Calculated properties

silicon carbide (space group F-43m), under a constant hydrostatic pressure of 4 GPa, in tension along [100], other stresses relaxed, stress and strain counted from the hydrostatic state by r2SCAN => length of the most stretched Si–C bond at 27.5% tensile strain 2.035 angstrom, length of the most stretched Si–C bond at 30% tensile strain 2.056 angstrom, length of the most stretched Si–C bond at 32.5% tensile strain 2.077 angstrom, length of the most stretched Si–C bond at 35% tensile strain 2.095 angstrom, length of the most stretched Si–C bond at 37.5% tensile strain 2.112 angstrom, length of the most stretched Si–C bond at 40% tensile strain 2.127 angstrom